Relaxed structures from a DFT study of Sc on Si's site at the Si core of the basal 90° Shockley partial in SiC (P63mc)

They can include metastable forms and reference structures, such as a clean host or a free molecule. Learned potentials proposed many of the starting structures, and made any amorphous part.

The defect in the dipole's cell (C448ScSi447, charge -1), relaxed in r2SCAN:
896
Lattice="19.5527 -20.1928 -1.5565 17.7566 20.1928 1.5522 0 0 12.3107" pbc="T T T"
Si 8.975 -2.385 -0.185
C 8.889 -5.502 -0.063
C 17.582 -17.967 -0.013
Si 19.369 -17.344 -0.009
C 19.455 -15.45 -0.011
Si 15.936 -14.797 -0.014
Si 21.242 -14.825 -0.011
C 15.97 -12.905 -0.012
C 21.283 -12.923 -0.013
Si 14.206 -12.272 -0.013
Si 19.511 -12.29 -0.012
Si 24.852 -12.311 -0.019
C 14.205 -10.398 -0.013
C 19.52 -10.398 -0.011
C 24.865 -10.401 -0.013
Si 12.429 -9.787 -0.015
Si 17.741 -9.767 -0.011
Si 23.083 -9.758 -0.011
Si 28.433 -9.76 -0.016
C 12.412 -7.913 -0.019
C 17.719 -7.874 -0.009
C 23.074 -7.849 -0.008
C 28.441 -7.831 -0.009
Si 8.883 -7.351 -0.036
Si 14.171 -7.281 -0.012
Si 19.489 -7.242 -0.008
Si 24.857 -7.2 -0.007
Si 30.233 -7.202 -0.016
C 14.13 -5.404 -0.008
C 19.435 -5.353 -0.005
C 24.827 -5.293 -0.002
C 30.26 -5.285 -0.018
Si 10.645 -4.886 -0.019
Si 5.409 -4.812 -0.021
Si 15.875 -4.748 -0.004
Si 21.202 -4.707 -0.005
Si 32.087 -4.697 -0.011
Si 26.615 -4.618 0.02
C 10.653 -3.054 -0.008
C 5.491 -2.925 -0.019
C 15.774 -2.857 0.004
C 21.086 -2.815 -0.005
C 32.18 -2.804 -0.015
Si 13.99 -2.253 0.005
Si 3.79 -2.238 0.011
Si 19.271 -2.198 0
Si 24.639 -2.117 0.002
Si 30.403 -2.106 -0.025
C 13.786 -0.366 0.03
C 19.061 -0.315 0.004
C 36.016 -0.305 -0.005
C 26.561 -2.689 0.062
C 4.056 -0.346 0.071
Si 5.933 0.243 0.123
Si 11.993 0.229 0.072
Si 9.407 0.205 1.202
C 8.072 -3.027 1.363
C 8.969 2.096 1.413
C 20.233 -17.981 1.534
C 22.12 -15.467 1.529
C 16.804 -15.435 1.525
Si 23.919 -14.852 1.522
Si 18.581 -14.811 1.526
C 13.326 -12.88 1.526
C 18.622 -12.915 1.527
C 23.953 -12.941 1.522
Si 16.855 -12.283 1.526
Si 22.177 -12.297 1.526
C 11.55 -10.404 1.526
C 16.859 -10.399 1.527
C 22.19 -10.398 1.528
C 27.54 -10.41 1.523
Si 9.773 -9.804 1.521
Si 15.084 -9.775 1.527
Si 20.407 -9.764 1.529
Si 25.76 -9.755 1.526
C 9.765 -7.939 1.51
C 15.063 -7.892 1.526
C 20.389 -7.865 1.531
C 25.761 -7.835 1.531
Si 11.53 -7.323 1.525
Si 16.824 -7.256 1.53
Si 22.166 -7.228 1.532
Si 27.546 -7.185 1.533
C 6.256 -5.455 1.515
C 11.509 -5.462 1.529
C 16.772 -5.371 1.534
C 22.116 -5.337 1.534
C 27.551 -5.265 1.543
Si 8.029 -4.876 1.457
Si 13.242 -4.786 1.53
Si 18.527 -4.726 1.535
Si 23.889 -4.677 1.535
Si 29.376 -4.644 1.531
C 2.89 -2.871 1.542
C 13.168 -2.895 1.543
C 18.413 -2.834 1.539
C 23.774 -2.789 1.538
C 29.438 -2.737 1.528
Si 6.373 -2.358 1.526
Si 11.397 -2.31 1.527
Si 16.613 -2.216 1.545
Si 21.944 -2.173 1.538
Si 33.123 -2.174 1.528
C 21.71 -0.296 1.536
C 33.389 -0.285 1.518
Si 19.913 0.325 1.542
Si 35.173 0.333 1.533
Sc 25.559 0.382 1.528
Si 29.89 0.414 1.459
C 19.734 2.218 1.545
C 30.065 2.304 1.537
Si 5.182 2.796 1.544
Si 10.754 2.758 1.516
Si 16.159 2.82 1.548
Si 21.486 2.856 1.544
Si 31.85 2.891 1.532
C 5.249 4.696 1.536
C 10.689 4.66 1.532
C 16.07 4.712 1.544
C 21.401 4.746 1.545
C 31.919 4.781 1.537
Si 7.057 5.308 1.509
Si 12.471 5.316 1.54
Si 17.842 5.353 1.544
Si 23.155 5.396 1.548
Si 28.431 5.48 1.542
C 7.078 7.229 1.527
C 12.444 7.226 1.541
C 17.799 7.249 1.543
C 23.12 7.282 1.544
C 28.429 7.341 1.541
Si 10.655 7.855 1.538
Si 16.015 7.868 1.543
Si 21.345 7.884 1.543
Si 26.65 7.921 1.544
C 10.658 9.772 1.542
C 16.007 9.763 1.544
C 21.329 9.765 1.542
C 26.643 9.783 1.536
Si 14.23 10.401 1.544
Si 19.559 10.394 1.543
Si 24.867 10.385 1.538
C 14.252 12.307 1.547
C 19.572 12.286 1.544
C 24.865 12.254 1.534
Si 16.04 12.928 1.547
Si 21.347 12.898 1.542
C 16.097 14.821 1.549
C 21.389 14.781 1.543
Si 17.892 15.449 1.549
Si 27.625 -2.098 1.576
C 11.156 -0.42 1.593
C 1.347 -0.318 1.552
C 16.394 -0.331 1.561
Si 3.153 0.302 1.568
Si 14.574 0.285 1.585
C 3.354 2.193 1.551
C 14.385 2.178 1.552
C 24.953 2.423 1.557
Si 26.66 3.03 1.573
C 26.678 4.881 1.563
C 18.008 17.345 1.556
Si 16.258 17.993 1.552
C 27.937 -0.198 1.671
C 6.746 -0.522 1.759
C 8.278 -0.526 2.472
Si 8.809 -2.357 2.906
Si 8.883 -7.338 3.044
C 8.878 -5.477 3.02
Si 10.618 -4.83 3.05
C 30.775 -0.238 2.985
Si 32.543 0.359 3.038
Si 7.943 2.719 2.972
C 7.955 4.642 3.026
C 17.57 -17.966 3.063
Si 19.362 -17.344 3.068
C 19.451 -15.45 3.066
Si 15.946 -14.785 3.065
Si 21.239 -14.825 3.066
C 15.976 -12.899 3.066
C 21.281 -12.923 3.065
Si 14.207 -12.277 3.067
Si 19.509 -12.29 3.066
Si 24.854 -12.313 3.058
C 14.207 -10.403 3.066
C 19.519 -10.399 3.067
C 24.866 -10.402 3.064
Si 12.432 -9.792 3.063
Si 17.74 -9.768 3.067
Si 23.083 -9.759 3.067
Si 28.432 -9.759 3.064
C 12.418 -7.923 3.059
C 17.718 -7.876 3.069
C 23.074 -7.85 3.07
C 28.441 -7.83 3.073
Si 14.173 -7.282 3.063
Si 19.488 -7.243 3.07
Si 24.856 -7.202 3.07
Si 30.232 -7.201 3.074
C 14.133 -5.405 3.065
C 19.433 -5.355 3.074
C 24.826 -5.296 3.073
C 30.258 -5.283 3.081
Si 5.409 -4.818 3.065
Si 15.875 -4.746 3.072
Si 21.199 -4.709 3.074
Si 32.084 -4.693 3.073
Si 26.612 -4.619 3.074
C 5.497 -2.94 3.073
C 10.575 -2.935 3.057
C 15.771 -2.853 3.081
C 21.08 -2.819 3.077
C 32.174 -2.797 3.075
C 26.557 -2.689 3.071
Si 3.786 -2.248 3.081
Si 13.982 -2.247 3.087
Si 19.267 -2.198 3.078
Si 24.64 -2.126 3.077
Si 30.398 -2.102 3.064
C 13.701 -0.365 3.142
C 3.974 -0.35 3.111
C 19.05 -0.315 3.075
C 24.323 -0.294 3.13
C 36.012 -0.304 3.082
Si 5.767 0.24 3.147
Si 0.508 0.319 3.097
Si 17.254 0.31 3.087
Si 22.569 0.346 3.066
C 6.069 2.131 3.068
C 11.664 2.12 3.087
C 17.074 2.204 3.084
C 22.363 2.242 3.086
C 32.7 2.254 3.069
C 27.52 2.393 3.13
Si 2.487 2.829 3.093
Si 13.456 2.782 3.091
Si 18.833 2.84 3.08
Si 24.093 2.909 3.086
Si 34.478 2.867 3.073
Si 29.27 3.004 3.081
C 13.378 4.681 3.081
C 18.743 4.729 3.081
C 24.031 4.8 3.102
C 29.299 4.858 3.077
Si 9.76 5.279 3.065
Si 15.16 5.334 3.083
Si 20.506 5.369 3.081
Si 25.78 5.45 3.098
Si 31.069 5.436 3.078
C 9.758 7.208 3.075
C 15.123 7.238 3.082
C 20.464 7.261 3.082
C 25.769 7.319 3.087
Si 7.978 7.863 3.07
Si 13.334 7.86 3.082
Si 18.686 7.876 3.082
Si 23.993 7.904 3.083
Si 29.311 7.925 3.081
C 13.332 9.767 3.083
C 18.672 9.764 3.082
C 23.983 9.773 3.078
Si 11.553 10.42 3.082
Si 16.899 10.398 3.083
Si 22.211 10.39 3.08
C 11.568 12.344 3.085
C 16.919 12.296 3.085
C 22.216 12.271 3.08
Si 18.7 12.917 3.084
Si 23.99 12.869 3.073
Si 13.367 12.95 3.086
C 13.413 14.847 3.088
C 18.754 14.807 3.087
Si 20.539 15.427 3.084
Si 15.223 15.465 3.088
C 15.334 17.361 3.091
Si 18.912 17.978 3.095
Si 11.823 0.22 3.188
Si 27.849 0.578 3.438
Si 8.341 0.214 4.294
C 8.058 -3.006 4.496
Si 29.958 0.537 4.465
C 8.797 2.082 4.503
C 20.228 -17.98 4.606
Si 22.035 -17.361 4.61
C 22.118 -15.466 4.603
C 16.803 -15.436 4.604
Si 23.918 -14.851 4.597
Si 18.581 -14.812 4.606
C 13.322 -12.889 4.605
C 18.622 -12.915 4.606
C 23.953 -12.94 4.597
Si 16.855 -12.283 4.606
Si 22.177 -12.298 4.603
C 11.55 -10.407 4.601
C 16.859 -10.399 4.606
C 22.19 -10.398 4.605
C 27.539 -10.411 4.599
Si 9.773 -9.806 4.596
Si 15.084 -9.774 4.604
Si 20.407 -9.764 4.606
Si 25.76 -9.755 4.604
C 9.766 -7.941 4.583
C 15.062 -7.89 4.604
C 20.389 -7.865 4.609
C 25.76 -7.834 4.609
Si 11.529 -7.32 4.589
Si 16.823 -7.256 4.607
Si 22.166 -7.228 4.609
Si 27.542 -7.178 4.612
C 6.257 -5.461 4.597
C 11.508 -5.455 4.582
C 16.771 -5.371 4.611
C 22.118 -5.336 4.613
C 27.531 -5.246 4.622
Si 8.021 -4.867 4.556
Si 13.249 -4.796 4.604
Si 18.526 -4.726 4.613
Si 23.896 -4.684 4.619
Si 29.334 -4.6 4.608
C 2.892 -2.866 4.622
C 13.183 -2.916 4.615
C 18.411 -2.834 4.617
C 23.792 -2.799 4.626
C 29.332 -2.628 4.604
Si 11.416 -2.363 4.627
Si 6.377 -2.299 4.609
Si 16.614 -2.216 4.62
Si 21.943 -2.171 4.615
Si 33.121 -2.172 4.607
C 1.363 -0.318 4.644
C 16.407 -0.331 4.627
C 21.672 -0.294 4.598
C 33.347 -0.281 4.599
Si 14.599 0.287 4.642
Si 19.889 0.325 4.612
Si 35.151 0.336 4.613
Si 25.077 0.367 4.636
C 3.368 2.188 4.635
C 14.4 2.18 4.625
C 19.721 2.219 4.62
C 24.953 2.278 4.641
C 30.13 2.388 4.611
Si 10.685 2.685 4.6
Si 5.202 2.781 4.628
Si 16.166 2.823 4.623
Si 21.47 2.86 4.615
Si 31.883 2.932 4.612
C 10.656 4.619 4.611
C 5.256 4.686 4.616
C 16.074 4.713 4.621
C 21.393 4.75 4.622
C 26.659 4.839 4.64
C 31.937 4.807 4.615
Si 7.064 5.294 4.588
Si 12.454 5.295 4.617
Si 17.844 5.354 4.621
Si 23.142 5.415 4.622
Si 28.423 5.449 4.626
C 7.08 7.221 4.604
C 12.436 7.215 4.619
C 17.8 7.25 4.621
C 23.113 7.293 4.622
C 28.425 7.32 4.62
Si 10.653 7.855 4.615
Si 16.016 7.869 4.62
Si 21.34 7.889 4.621
Si 26.65 7.918 4.621
C 10.657 9.773 4.619
C 16.007 9.764 4.621
C 21.327 9.768 4.619
C 26.644 9.779 4.613
Si 14.23 10.404 4.621
Si 19.557 10.395 4.621
Si 24.868 10.386 4.615
C 14.252 12.31 4.624
C 19.571 12.286 4.622
C 24.867 12.257 4.611
Si 16.041 12.929 4.624
Si 21.346 12.898 4.62
C 16.096 14.823 4.626
C 21.389 14.779 4.621
Si 17.892 15.45 4.627
C 18.007 17.348 4.633
Si 16.255 17.994 4.631
Si 27.367 -2.058 4.665
C 6.595 -0.402 4.688
Si 3.18 0.297 4.668
Si 26.658 2.975 4.665
C 11.027 -0.533 4.838
C 26.871 -0.229 4.788
C 9.484 -0.553 5.514
Si 8.975 -2.385 5.971
C 17.575 -17.966 6.141
Si 19.366 -17.345 6.146
C 19.454 -15.451 6.144
Si 15.936 -14.798 6.143
Si 21.241 -14.826 6.144
C 15.969 -12.906 6.143
C 21.283 -12.924 6.143
Si 14.204 -12.276 6.142
Si 19.511 -12.291 6.144
Si 24.852 -12.311 6.136
C 14.204 -10.401 6.141
C 19.519 -10.399 6.145
C 24.865 -10.402 6.142
Si 12.429 -9.788 6.139
Si 17.741 -9.767 6.144
Si 23.082 -9.759 6.144
Si 28.433 -9.761 6.139
C 12.412 -7.913 6.135
C 17.719 -7.874 6.146
C 23.074 -7.85 6.148
C 28.442 -7.833 6.145
Si 8.883 -7.351 6.119
Si 14.171 -7.281 6.143
Si 19.488 -7.242 6.148
Si 30.233 -7.203 6.138
C 8.89 -5.502 6.092
C 14.13 -5.404 6.147
C 30.259 -5.288 6.133
Si 10.645 -4.885 6.136
Si 5.409 -4.812 6.134
Si 32.079 -4.687 6.144
C 10.653 -3.054 6.147
C 5.492 -2.925 6.137
C 32.162 -2.784 6.139
Si 30.372 -2.104 6.127
C 24.222 -0.27 6.149
C 36.004 -0.304 6.149
C 30.643 -0.215 6.076
Si 22.481 0.345 6.143
Si 32.49 0.37 6.123
C 11.691 2.122 6.143
Si 7.954 2.723 6.091
C 7.959 4.645 6.126
Si 9.76 5.283 6.145
Si 7.978 7.863 6.147
Si 24.857 -7.204 6.15
C 19.433 -5.354 6.151
C 24.828 -5.299 6.158
Si 15.875 -4.747 6.151
Si 21.199 -4.708 6.152
Si 26.614 -4.621 6.183
C 15.775 -2.856 6.16
C 21.079 -2.815 6.154
C 26.556 -2.691 6.236
Si 13.991 -2.253 6.161
Si 3.791 -2.238 6.166
Si 19.264 -2.197 6.157
Si 24.63 -2.121 6.179
C 13.787 -0.365 6.185
C 4.057 -0.346 6.227
C 19.047 -0.313 6.163
Si 11.994 0.229 6.228
Si 0.494 0.321 6.167
Si 17.242 0.31 6.172
C 6.1 2.14 6.184
C 17.069 2.203 6.166
C 22.342 2.244 6.156
C 32.694 2.256 6.151
C 27.508 2.363 6.211
Si 13.469 2.794 6.155
Si 18.829 2.838 6.161
Si 24.061 2.933 6.153
Si 29.262 2.945 6.171
Si 34.475 2.865 6.156
C 13.384 4.688 6.157
C 18.742 4.728 6.161
C 24.025 4.806 6.156
C 29.292 4.821 6.163
Si 15.163 5.337 6.158
Si 20.503 5.37 6.16
Si 25.778 5.449 6.17
Si 31.06 5.423 6.157
C 9.759 7.21 6.152
C 15.124 7.239 6.159
C 20.463 7.261 6.16
C 25.767 7.317 6.16
Si 13.335 7.859 6.157
Si 18.684 7.876 6.16
Si 23.992 7.905 6.159
Si 29.309 7.921 6.157
C 13.333 9.765 6.158
C 18.672 9.764 6.16
C 23.983 9.773 6.155
Si 11.555 10.416 6.158
Si 16.899 10.398 6.161
Si 22.211 10.39 6.158
C 11.573 12.334 6.162
C 16.918 12.297 6.162
C 22.217 12.271 6.157
Si 18.7 12.918 6.162
Si 23.991 12.866 6.152
Si 13.368 12.95 6.163
C 13.415 14.849 6.166
C 18.754 14.808 6.164
Si 20.539 15.43 6.163
Si 15.223 15.467 6.165
C 15.332 17.365 6.168
Si 18.914 17.979 6.175
Si 5.933 0.243 6.278
Si 27.156 0.546 6.496
Si 9.408 0.205 7.358
C 8.072 -3.026 7.518
Si 8.03 -4.876 7.612
Si 25.078 0.536 7.576
C 8.969 2.096 7.569
C 20.232 -17.981 7.687
C 22.119 -15.468 7.684
C 16.805 -15.435 7.681
Si 23.919 -14.852 7.677
Si 18.582 -14.811 7.682
C 13.326 -12.881 7.682
C 18.622 -12.915 7.682
C 23.953 -12.941 7.677
Si 16.855 -12.283 7.681
Si 22.177 -12.298 7.681
C 11.55 -10.405 7.678
C 16.859 -10.399 7.682
C 22.19 -10.398 7.683
C 27.54 -10.411 7.678
Si 9.773 -9.804 7.676
Si 15.084 -9.775 7.681
Si 20.407 -9.764 7.684
Si 25.76 -9.757 7.681
C 9.765 -7.939 7.665
C 15.063 -7.892 7.68
C 20.389 -7.865 7.686
C 25.763 -7.839 7.686
Si 11.53 -7.323 7.68
Si 16.824 -7.256 7.685
Si 22.166 -7.228 7.687
Si 27.548 -7.188 7.689
C 6.257 -5.455 7.67
C 11.509 -5.461 7.684
C 16.771 -5.371 7.689
C 22.116 -5.336 7.691
C 27.556 -5.271 7.698
Si 13.242 -4.785 7.686
Si 18.526 -4.726 7.691
Si 23.89 -4.681 7.694
Si 29.383 -4.652 7.688
C 2.889 -2.871 7.696
C 13.168 -2.895 7.699
C 18.411 -2.833 7.697
C 23.77 -2.791 7.701
C 29.454 -2.758 7.689
Si 6.373 -2.358 7.681
Si 11.397 -2.31 7.683
Si 16.612 -2.216 7.702
Si 21.935 -2.176 7.697
Si 33.112 -2.171 7.685
Si 27.656 -2.094 7.74
C 11.157 -0.42 7.749
C 1.345 -0.318 7.704
C 16.393 -0.331 7.721
C 21.684 -0.295 7.701
C 33.347 -0.279 7.663
Si 3.152 0.302 7.722
Si 14.574 0.285 7.742
Si 19.893 0.326 7.705
Si 35.151 0.335 7.682
Si 29.93 0.39 7.692
C 3.353 2.193 7.706
C 14.384 2.178 7.708
C 19.724 2.219 7.701
C 30.081 2.286 7.707
C 24.904 2.391 7.703
Si 5.181 2.796 7.699
Si 10.755 2.757 7.672
Si 16.159 2.82 7.705
Si 21.471 2.862 7.699
Si 31.852 2.89 7.699
Si 26.65 3.007 7.737
C 5.249 4.696 7.691
C 10.689 4.66 7.687
C 16.07 4.712 7.7
C 21.395 4.749 7.701
C 31.92 4.779 7.696
C 26.66 4.862 7.714
Si 7.057 5.307 7.664
Si 12.472 5.315 7.696
Si 17.842 5.353 7.7
Si 23.146 5.404 7.704
Si 28.424 5.459 7.699
C 7.078 7.229 7.682
C 12.444 7.226 7.696
C 17.799 7.25 7.699
C 23.117 7.286 7.699
C 28.425 7.327 7.694
Si 10.655 7.854 7.693
Si 16.015 7.869 7.699
Si 21.342 7.886 7.699
Si 26.65 7.92 7.697
C 10.658 9.772 7.697
C 16.007 9.764 7.699
C 21.328 9.766 7.697
C 26.644 9.782 7.69
Si 14.23 10.402 7.699
Si 19.558 10.395 7.698
Si 24.867 10.385 7.693
C 14.251 12.309 7.701
C 19.572 12.287 7.7
C 24.866 12.253 7.689
Si 16.04 12.93 7.701
Si 21.347 12.899 7.697
C 16.095 14.824 7.704
C 21.39 14.781 7.698
Si 17.89 15.45 7.704
C 18.003 17.346 7.71
Si 16.252 17.995 7.707
C 28.157 -0.248 7.814
C 6.746 -0.522 7.914
C 8.278 -0.526 8.627
Si 8.809 -2.357 9.061
Si 7.942 2.719 9.127
C 17.576 -17.966 9.22
Si 19.365 -17.343 9.224
C 19.452 -15.45 9.222
Si 15.947 -14.785 9.22
Si 21.24 -14.825 9.221
C 15.977 -12.898 9.221
C 21.281 -12.923 9.22
Si 14.209 -12.274 9.22
Si 19.509 -12.29 9.221
Si 24.854 -12.313 9.214
C 14.207 -10.401 9.22
C 19.519 -10.399 9.223
C 24.866 -10.403 9.22
Si 12.432 -9.791 9.217
Si 17.74 -9.768 9.222
Si 23.083 -9.759 9.222
Si 28.433 -9.76 9.22
C 12.418 -7.923 9.214
C 17.718 -7.875 9.224
C 23.075 -7.85 9.225
C 28.442 -7.833 9.228
Si 8.882 -7.338 9.199
Si 14.173 -7.282 9.218
Si 19.488 -7.243 9.226
Si 24.859 -7.204 9.224
Si 30.234 -7.204 9.231
C 8.878 -5.477 9.175
C 14.133 -5.405 9.221
C 19.433 -5.354 9.229
C 24.832 -5.299 9.225
C 30.262 -5.289 9.24
Si 5.409 -4.818 9.22
Si 10.618 -4.83 9.205
Si 15.874 -4.746 9.228
Si 21.199 -4.709 9.231
Si 32.087 -4.696 9.23
Si 26.62 -4.622 9.225
C 5.497 -2.94 9.228
C 10.575 -2.935 9.212
C 15.77 -2.853 9.237
C 21.079 -2.817 9.236
C 32.183 -2.804 9.235
C 26.571 -2.694 9.217
Si 3.785 -2.248 9.235
Si 13.981 -2.247 9.243
Si 19.266 -2.199 9.237
Si 24.677 -2.116 9.203
Si 30.413 -2.098 9.232
C 19.053 -0.315 9.243
C 36.006 -0.303 9.227
C 24.406 -0.236 9.16
C 30.789 -0.244 9.213
Si 0.504 0.32 9.247
Si 17.254 0.31 9.249
Si 22.562 0.355 9.217
Si 32.536 0.356 9.225
C 6.069 2.131 9.223
C 11.664 2.12 9.243
C 17.074 2.204 9.242
C 22.355 2.245 9.239
C 32.706 2.252 9.233
Si 2.486 2.829 9.248
Si 13.456 2.782 9.247
Si 18.833 2.84 9.241
Si 34.479 2.866 9.232
Si 29.271 2.987 9.245
C 7.955 4.641 9.182
C 13.379 4.681 9.237
C 18.743 4.729 9.239
C 29.299 4.851 9.232
Si 9.76 5.279 9.221
Si 15.16 5.334 9.239
Si 20.505 5.37 9.241
Si 31.067 5.433 9.235
Si 25.779 5.457 9.249
C 9.759 7.208 9.231
C 15.123 7.238 9.238
C 20.464 7.261 9.238
C 25.767 7.324 9.238
Si 7.978 7.862 9.225
Si 13.334 7.86 9.237
Si 18.685 7.876 9.238
Si 23.992 7.907 9.238
Si 29.31 7.923 9.233
C 13.332 9.766 9.238
C 18.672 9.764 9.237
C 23.982 9.775 9.233
Si 11.553 10.42 9.237
Si 16.899 10.398 9.238
Si 22.21 10.391 9.235
C 11.568 12.343 9.24
C 16.919 12.297 9.239
C 22.216 12.272 9.235
Si 18.699 12.917 9.239
Si 23.99 12.869 9.228
Si 13.366 12.952 9.239
C 18.753 14.807 9.241
C 13.411 14.851 9.24
Si 20.539 15.427 9.239
Si 15.22 15.468 9.242
C 15.327 17.366 9.244
Si 18.911 17.979 9.249
C 13.7 -0.365 9.299
C 3.973 -0.35 9.265
Si 5.766 0.24 9.301
Si 11.823 0.22 9.344
C 27.513 2.4 9.269
Si 24.071 2.931 9.256
C 24.029 4.807 9.251
Si 27.862 0.573 9.475
Si 8.34 0.214 10.449
C 9.765 -7.941 10.738
Si 11.528 -7.321 10.744
C 11.507 -5.456 10.738
Si 8.021 -4.867 10.711
C 8.058 -3.005 10.651
Si 29.882 0.544 10.748
C 8.796 2.082 10.659
Si 7.064 5.294 10.744
C 20.231 -17.98 10.762
Si 22.037 -17.361 10.766
C 22.119 -15.466 10.759
C 16.805 -15.436 10.76
Si 23.919 -14.85 10.752
Si 18.582 -14.812 10.762
C 13.327 -12.878 10.759
C 18.622 -12.915 10.761
C 23.953 -12.94 10.753
Si 16.855 -12.283 10.761
Si 22.177 -12.297 10.758
C 11.551 -10.403 10.756
C 16.859 -10.398 10.762
C 22.19 -10.398 10.761
C 27.539 -10.411 10.755
Si 9.773 -9.804 10.751
Si 15.084 -9.773 10.759
Si 20.408 -9.763 10.761
Si 25.76 -9.755 10.759
C 15.062 -7.889 10.759
C 20.391 -7.864 10.764
C 25.761 -7.834 10.764
Si 16.823 -7.256 10.763
Si 22.168 -7.226 10.764
Si 27.544 -7.178 10.767
C 6.257 -5.461 10.752
C 16.771 -5.371 10.767
C 22.122 -5.333 10.767
C 27.535 -5.247 10.776
Si 13.248 -4.797 10.76
Si 18.526 -4.726 10.769
Si 23.901 -4.677 10.761
Si 29.34 -4.599 10.765
C 2.892 -2.866 10.776
C 13.182 -2.917 10.771
C 18.411 -2.835 10.774
C 23.807 -2.787 10.751
C 29.346 -2.628 10.765
Si 11.416 -2.363 10.783
Si 6.377 -2.299 10.764
Si 16.614 -2.217 10.777
Si 21.958 -2.17 10.767
Si 33.133 -2.177 10.764
Si 27.388 -2.06 10.799
C 6.594 -0.402 10.843
C 1.361 -0.318 10.795
C 16.407 -0.332 10.785
C 21.721 -0.29 10.764
C 33.378 -0.288 10.759
C 26.89 -0.231 10.84
Si 3.179 0.297 10.822
Si 14.599 0.287 10.799
Si 19.915 0.325 10.773
Si 35.163 0.334 10.769
Si 25.134 0.387 10.757
C 3.368 2.188 10.79
C 14.4 2.18 10.781
C 19.73 2.218 10.779
C 24.958 2.288 10.775
C 30.133 2.404 10.779
Si 10.685 2.685 10.755
Si 5.202 2.781 10.783
Si 16.167 2.823 10.78
Si 21.479 2.858 10.784
Si 31.883 2.929 10.773
Si 26.65 3.003 10.793
C 10.656 4.619 10.766
C 5.256 4.686 10.771
C 16.074 4.713 10.777
C 21.398 4.748 10.778
C 31.941 4.808 10.773
C 26.659 4.86 10.784
Si 12.454 5.295 10.773
Si 17.845 5.354 10.778
Si 23.146 5.414 10.784
Si 28.425 5.46 10.776
C 7.08 7.221 10.76
C 12.436 7.215 10.774
C 17.8 7.25 10.777
C 23.115 7.293 10.777
C 28.426 7.329 10.773
Si 10.653 7.855 10.77
Si 16.016 7.869 10.776
Si 21.341 7.888 10.777
Si 26.65 7.92 10.776
C 10.658 9.772 10.774
C 16.007 9.764 10.776
C 21.327 9.768 10.775
C 26.643 9.782 10.768
Si 14.23 10.404 10.776
Si 19.557 10.395 10.776
Si 24.868 10.387 10.771
C 14.251 12.309 10.777
C 19.571 12.286 10.777
C 24.867 12.258 10.766
Si 16.04 12.93 10.778
Si 21.346 12.898 10.775
C 16.096 14.823 10.779
C 21.388 14.779 10.776
Si 17.891 15.45 10.781
C 18.005 17.348 10.787
Si 16.253 17.994 10.784
C 11.026 -0.533 10.993
C 9.483 -0.554 11.669
C 24.313 -0.289 12.234
Si 27.867 0.618 12.206
Si 7.953 2.723 12.246
C 30.762 -0.253 12.266
Si 0.5 0.321 12.323
Si 17.25 0.31 12.326
Si 22.576 0.346 12.318
Si 32.536 0.351 12.293
C 6.1 2.14 12.339
C 11.69 2.122 12.298
C 17.073 2.203 12.321
C 22.367 2.242 12.316
C 32.703 2.249 12.309
C 27.496 2.442 12.338
Si 13.468 2.794 12.31
Si 18.835 2.837 12.319
Si 24.098 2.91 12.329
Si 34.48 2.864 12.312
Si 29.263 2.992 12.308
C 7.958 4.645 12.281
C 13.383 4.688 12.312
C 18.744 4.727 12.317
C 24.033 4.801 12.309
C 29.3 4.859 12.318
Si 9.76 5.283 12.3
Si 15.163 5.337 12.313
Si 20.507 5.368 12.318
Si 31.067 5.437 12.309
Si 25.782 5.452 12.326
C 9.759 7.21 12.308
C 15.124 7.239 12.314
C 20.464 7.26 12.316
C 25.77 7.321 12.317
Si 7.978 7.863 12.302
Si 13.335 7.859 12.312
Si 18.686 7.875 12.316
Si 23.994 7.904 12.316
Si 29.312 7.927 12.311
C 13.334 9.765 12.314
C 18.672 9.764 12.315
C 23.983 9.773 12.311
Si 11.555 10.415 12.314
Si 16.899 10.398 12.316
Si 22.211 10.39 12.313
C 11.574 12.332 12.319
C 16.918 12.296 12.317
C 22.216 12.271 12.313
Si 13.369 12.947 12.318
Si 18.699 12.918 12.317
Si 23.99 12.866 12.307
C 13.419 14.842 12.321
C 18.754 14.808 12.319
Si 20.539 15.43 12.318
Si 15.226 15.464 12.321
C 15.34 17.36 12.324
Si 18.914 17.979 12.33
